DFT results

## ordered GeS₀.₅Te₀.₅ in #6
HSE06 results
remark: doubtful
RI at 589 nm: 4.165

## Zn₂C in #225
PBEsol results
remark: doubtful: two programs disagree under PBEsol
RI at 589 nm: 3.959